Calculations on NbCu5 (Cmmm) with PBEsol+DMFT yield a largest lasting moment of a d shell in the paramagnet of 0.137 μB, a largest instantaneous moment of a d shell of 1.783 μB and a mass enhancement of the quasiparticles of 1.077.
Calculations on Ti2CuAl3 (R-3m) (+2.25% biaxial strain in the (11-20) plane) with PBEsol+DMFT yield a largest lasting moment of a d shell in the paramagnet of 0.404 μB, a largest instantaneous moment of a d shell of 1.691 μB and a mass enhancement of the quasiparticles of 1.321.
With PBEsol+DMFT, we obtain for HfZrNiS4 (Cm) (+1% biaxial strain in the (001) plane) a largest lasting moment of a d shell in the paramagnet of 0.032 μB and a largest instantaneous moment of a d shell of 0.998 μB.
With PBEsol+DMFT, we obtain for Heusler TaCo2Al (-0.75% uniaxial strain along [110]) a largest lasting moment of a d shell in the paramagnet of 0.492 μB, a largest instantaneous moment of a d shell of 1.456 μB and a mass enhancement of the quasiparticles of 1.876.
Calculations on NbAl (Cmcm) with PBEsol+DMFT yield a largest lasting moment of a d shell in the paramagnet of 0.056 μB, a largest instantaneous moment of a d shell of 1.747 μB and a mass enhancement of the quasiparticles of 1.113.
With PBEsol+DMFT, we obtain for Mn3PtAs (P-4m2) a largest lasting moment of a d shell in the paramagnet of 3.647 μB and a largest instantaneous moment of a d shell of 3.788 μB.
Calculations on BaRhO6I (P312) with PBEsol+DMFT yield a largest lasting moment of a d shell in the paramagnet of 0.013 μB and a largest instantaneous moment of a d shell of 1.049 μB.
Calculations on Rb2MnSnS4 (I-42m) with PBEsol+DMFT yield a largest lasting moment of a d shell in the paramagnet of 4.793 μB and a largest instantaneous moment of a d shell of 4.814 μB.
With PBEsol+DMFT, we obtain for Ta4Cr (R-3m) a largest lasting moment of a d shell in the paramagnet of 0.327 μB, a largest instantaneous moment of a d shell of 1.953 μB and a mass enhancement of the quasiparticles of 1.085.
Calculations on CaNi3Al2 (P6/mmm) with PBEsol+DMFT yield a largest lasting moment of a d shell in the paramagnet of 0.032 μB, a largest instantaneous moment of a d shell of 0.943 μB and a mass enhancement of the quasiparticles of 1.170.
Calculations on Fe2Co (I4/mmm) (at 4 GPa) with PBEsol+DMFT yield a largest lasting moment of a d shell in the paramagnet of 2.067 μB and a largest instantaneous moment of a d shell of 2.494 μB.
Calculations on Y4RuCu3 (P4/mmm) with PBEsol+DMFT yield a largest lasting moment of a d shell in the paramagnet of 0.054 μB, a largest instantaneous moment of a d shell of 1.449 μB and a mass enhancement of the quasiparticles of 1.017.